First-principles data

- ordered Mg2AgIn0.5Ga0.5S4 [Amm2]: HSE06 hybrid DFT threshold energy for strong absorption (10 per micrometer) 4.213 eV, optical reflectance for 589 nm light 14.17 %, RI at 589 nm 2.207, 589 nm extinction coefficient 0.000, RI at 193 nm 2.575, 193 nm extinction coefficient 0.978
- RbAuCdS2 [Pcca]: vdW-DF3-opt1 calculated min. direct gap 2.230 eV
- Zr8NO3 [C2/m], neutral interstitial oxygen, 36 atoms per supercell: HSE06 hybrid DFT mean density of states in a window of roughly ±0.4 eV centred on EF 0.279 states/eV per atom
- Sc3NiGa3Si2 [P31m], neutral scandium vacancy, 27-atom cell, chemical potentials of the pure elements: HSE06 hybrid DFT (remark: doubtful: it includes the strain energy of another functional's geometry) E_form 2.7 eV
- Ir12CoRu2 [I4/m]: r2SCAN meta-GGA mean density of states in a window of roughly ±0.4 eV centred on EF 0.902 states/eV per atom, spin polarization ratio near the Fermi energy -1.98 %, maximum site-projected spin moment 1.963 Bohr magnetons, mixing energy relative to Ir4Co and Ir4Ru in the I4/m structure 5.645 meV/atom
- LaNbO4 [P2/c]: SevenNet-0 (machine-learned potential) formation enthalpy -3.1 eV atom⁻¹
- PdNi2S4 [I4_1/amd], neutral sulfur vacancy, 28-atom cell, chemical potentials of the pure elements: N12 (remark: doubtful: it includes the strain energy of another functional's geometry) E_form 0.8 eV
- In2Al2N3As [Pm], neutral Al-on-In antisite (site 2 of 4), 32-atom cell, from the pure elements: r2SCAN meta-GGA E_form -2.0 eV
- Zr2Ir3Ni3 [Pmmm], substitutional cobalt on the nickel site (next to 6 Ir, 2 Ni and 4 Zr), 1 of 12 replaced: r2SCAN meta-GGA mean density of states in a window of roughly ±0.4 eV centred on EF 0.757 states/eV per atom
- Mg2Sc2Pd3Pt9 [I4/mmm]: HSE06 hybrid DFT volume 15 A^3/atom
- hcp Co [P6_3/mmc]: r2SCAN meta-GGA cell length a 2.466 Å, c-axis length 4.016 Å; vs measured: a = 2.51, c = 4.07 Å (hcp)
- In5N2P3 [Cm], neutral In vacancy (site 2 of 5), 30-atom cell: PBEsol+D3(BJ) calculated energy separation between the highest filled and lowest empty states 0.000 eV